Computed values

| formula | space group | system | theory | remark | result |
|---|---|---|---|---|---|
| bcc W(110) with 15.8 × 10¹⁴ atoms/cm² of randomly deposited O after a post-deposition anneal | - | mean of 2 samples, 114 Å² surface cell | PBEsol + Boltzmann transport | the same calculation in r2SCAN missed its lab check | fraction of drift momentum lost in surface scattering, 1 - p (0 if specular) 0.525; surface-scattering contribution to the resistivity–thickness product per surface, thick-film limit, averaged over current directions 7.05 μΩ cm nm; surface-scattering contribution to the resistivity–thickness product per surface, thick-film limit, current along [001] 8.97 μΩ cm nm; surface-scattering contribution to the resistivity–thickness product per surface, thick-film limit, current along [1$\bar{1}$0] 5.12 μΩ cm nm |
| Rh(CH$_{2}$CCH$_{2}$) on Si-terminated MnP-type RhSi(011), axes b < a < c | - | - | RPBE//rev-vdW-DF2 | the same calculation in rev-vdW-DF2 missed its lab check | formation energy (reference species: Rh(s), CH$_{4}$(g), H$_{2}$(g)) 3.97 eV |
| amorphous In-Ga-Zn oxide (In:Ga:Zn = 1:2:1) | - | O atom (bonded to 1 Ga and 3 Zn; 3.53 Å from the defect) at an O vacancy holding one H (charge -1; as H on metal; the missing O was bonded to 3 Ga; nearest metals Ga at 1.4 Å, Zn at 2.0 Å, Ga at 2.3 Å, Zn at 3.0 Å and Ga at 3.2 Å) | DFT-r2SCAN | not checked against measurements; a learned potential made the glass; metals trap two of the electrons, and in HSE06 such forms are almost never as stable as charge +1; without the cell's charged background, about 0.2 eV higher per unit of positive charge; with the core hole its sign may differ | O 1s binding energy shift without final-state effects, relative to the O average in the defect-free film -0.42 eV; change in the atom's initial-state O 1s binding energy on introducing the defect -0.05 eV |
| underdense amorphous InGaZnO$_{4}$ of density 4.75 g/cm³ | - | O atom (bonded to 1 In and 2 Ga; 2.84 Å from the defect) at interstitial H (charge -1; as H on metal; nearest metals Zn at 1.7 Å, In at 1.8 Å, Zn at 2.9 Å, In at 3.2 Å and Ga at 3.3 Å) | HSE06 on r2SCAN geometries | such values missed their lab check; a learned potential made the glass; usually not the lowest form at this charge | electric quadrupole coupling constant C_Q of the O-17 nucleus 5.77 MHz |
| Si | Fd-3m | ordered alloy with In on 1 of 16 Si sites, neutral Si15In cell of symmetry F-43m, in shear on (111) along [11-2], other stresses relaxed | DFT-r2SCAN | - | bond distance r_Si–In (bond with the largest elongation, shear strain 17.5%) 2.545 Å; bond distance r_Si–In (bond with the largest elongation, shear strain 21%) 2.561 Å; bond distance r_Si–In (bond with the largest elongation, shear strain 24.5%) 2.578 Å; bond distance r_Si–In (bond with the largest elongation, shear strain 28%) 2.594 Å; bond distance r_Si–In (bond with the largest elongation, shear strain 31.5%) 2.610 Å; bond distance r_Si–In (bond with the largest elongation, shear strain 35%) 2.625 Å |
| wet-etch step in which aqueous OH⁻ cleaves Ge(OH)$_{3}$-Cl at the Ge-Cl bond | - | 3 further explicit waters, etchant at 1 mol/L, associative path | DLPNO-CCSD(T)/CBS//B3LYP-D4 plus ωB97M-V/SMD solvation | this method missed its lab check; the change with temperature is unreliable | lg(k/s⁻¹) per bond from Eyring theory at 80 °C and c(etchant) = 1 mol/L 5.0 |
| a free-standing (110) film of 8 cation layers cut from polar orthorhombic (Pca21) Hf0.5Zr0.5O2 | - | polar axis c, Hf and Zr in alternate planes, with 2 H2O taken up on each face per 37 Å² cell | r2SCAN+rVV10 | not checked against measurements; sensitive to the arrangement of H | average Bader charge on the cations of cation plane 1, counting from the surface of higher vacuum energy 2.67 e; average Bader charge on the cations of cation plane 2, counting from the surface of higher vacuum energy 2.68 e; average Bader charge on the cations of cation plane 3, counting from the surface of higher vacuum energy 2.67 e; average Bader charge on the cations of cation plane 4, counting from the surface of higher vacuum energy 2.67 e; average Bader charge on the cations of cation plane 5, counting from the surface of higher vacuum energy 2.67 e; average Bader charge on the cations of cation plane 6, counting from the surface of higher vacuum energy 2.67 e |
| added Sn atom in a-Al$_{2}$O$_{3}$ | - | Fermi level at mid-gap | DD-PBE0 on r2SCAN geometries | not checked against measurements; a learned potential made the glass; this method may prefer other sites | stable charge state q 2 e |
| 4H-silicon carbide | - | substitutional Pd impurity at the C site, 4H polytype, hexagonal (h) C site, charge +2 | DFT-r2SCAN | - | smallest eigenvalue of the on-site force-constant matrix of Pd 17.8 eV/Å²; Pd self-force constant in the principal direction of intermediate stiffness 17.8 eV/Å²; on-site force constant of Pd along the stiffest direction 18.4 eV/Å² |
| gaseous tBu | - | name: tert-butyl radical | binary-encounter-Bethe (BEB) theory on Hartree-Fock orbitals with an ωB97M-V threshold | not checked against measurements | electron collisional ionisation rate coefficient in a Maxwellian plasma with kT_e = 2 eV 4.9e-16 m³/s; electron collisional ionisation rate coefficient in a Maxwellian plasma with kT_e = 3 eV 2.7e-15 m³/s; electron collisional ionisation rate coefficient in a Maxwellian plasma with kT_e = 5 eV 1.5e-14 m³/s; electron collisional ionisation rate coefficient in a Maxwellian plasma with kT_e = 10 eV 7.4e-14 m³/s |
| 8-cation-layer brookite TiO$_{2}$(100) slab in vacuum | - | indexed on a 9.2 × 5.4 × 5.1 Å cell, bare | one-shot HSE06 on r2SCAN+rVV10 orbitals and geometries | not checked against measurements; one-shot gaps come out too wide in this compound; the k-mesh can miss a band edge | bulk-referenced electron affinity (average of the two surfaces) 4.46 eV |
| adsorbate-free Rh(111) | - | Cl atom (bonded to Ta, and to Rh of the surface; one of 2 alike) of intact adsorbed TaCl5, coverage 1.01 per nm² | r2SCAN ΔSCF on r2SCAN+rVV10 geometries | its lab check passed, but had no case like this | Cl 2p3/2 core-electron binding energy (CEBE) from E$_{F}$ on a scale anchored to one measured line 198.79 eV |
| hydroxylated (101) surface of α-cristobalite SiO$_{2}$, 4.9 OH nm⁻², all single silanols | - | reaction O-SiMe3* + H → O-SiMe2(CH2)* + H2 (hydrogen abstraction by a radical; following O-H* + SiMe3(NMe2) → O-SiMe3* + HNMe2; the grafted Si is bonded to one O of the surface), 1.63 nm² cell | rev-vdW-DF2//r2SCAN+rVV10 | not checked against measurements | adsorption energy before reaction (negative if bound) -0.04 eV; ΔE$_{rxn}$ from the separated reactants to the separated products -0.23 eV; pre-desorption reaction energy, from separated reactants to adsorbed products -0.26 eV; desorption energy of the gas-phase product 0.02 eV |
| HfCl$_{4}$(ads) on clean Ni(100) | - | coverage 1.04 per nm², intact | r2SCAN+rVV10 | - | adsorption-induced deformation energy of the surface 0.53 eV; energy cost of distorting the adsorbate from its free geometry to its adsorbed geometry 2.89 eV; interaction energy between the deformed adsorbate and the deformed surface -6.45 eV; non-local dispersion part of the adsorption energy -0.76 eV; change in zero-point vibrational energy on adsorption 0.02 eV; highest harmonic wavenumber of the adsorbate 305 1/cm |
| β-silicon nitride | - | Si-on-N antisite defect, charge 0, spin 1/2, on the N site with 3 Si at a mean 1.73 Å, about C3h symmetry, nucleus: N with 3 Si at 1.71 to 1.74 Å, 3.04 Å from the atom with the most spin, mean of 6 alike | DFT-HSE06 | this charge is never the stable one | local p-channel spin population (PAW-sphere projection) 0.008 electrons |
| CH$_{2}$NH$_{2}$ on the Al/Ni-terminated (110) surface of NiAl | - | - | r2SCAN+rVV10//rev-vdW-DF2 | the same calculation in rev-vdW-DF2 missed its lab check | ΔE$_{f}$ (vs. CH$_{4}$(g), NH$_{3}$(g), H$_{2}$(g)) 0.89 eV |